Calculations on the molybdenum–rhodium interface formed by joining the bcc Mo(110) and fcc Rh(111) surfaces (listed from the bottom up, matched at 5:6 surface cells, strained by up to 2.2%, each crystal's close-packed rows turned from the last one's by 19°) with LAK + Landauer transport (remark: the same calculation in r2SCAN missed its lab check; an idealized interface) yield a specific resistance of 1.17 fΩ m², a mean electron reflection probability (incident from the lower Mo) of 49.9 %, a mean electron reflection probability (incident from the upper Rh) of 76.3 % and a Landauer conductance per area of 0.5390 ×10¹⁵ S/m².